Calculated properties

With PET-OMat-S (machine-learned potential), we obtain for Hf2IrCu (space group Fm-3m) a formation energy of -0.6 eV atom⁻¹.
Calculations on Ga3AlAsSbP2 (space group Pmm2) with r2SCAN yield a formation energy of -0.4 eV atom⁻¹.
Calculations on Ni7Hg (space group Fm-3m) with MACE-MPA-0 (machine-learned potential) yield a formation energy of 0.2 eV atom⁻¹.
Calculations on BeZn2S3 (space group Imm2) with PBEsol yield a formation energy of -0.9 eV atom⁻¹.
With PBEsol, we obtain for Be2CdSe3 (space group Cc) a formation energy of -0.7 eV atom⁻¹.
Calculations on Cs2KInCl6 (space group R-3) with PBEsol yield a formation energy of -1.8 eV atom⁻¹.
Calculations on TiTaSi (space group P4/nmm) with r2SCAN yield a formation energy of -0.5 eV atom⁻¹.
With PET-OMAD-S (machine-learned potential), we obtain for Mo2Si3C5 (space group R3m) a formation energy of 0.1 eV atom⁻¹.